half-Heusler niobium iron antimonide, point defect Co_{Fe}; derived from HSE06, and from a hydrogen-like model (on r²SCAN's band mass), and from the study of a defect (r²SCAN, against HSE06's band edges); formation energy of the donor in its ionized state for EF at the bottom of the conduction band 0.32 eV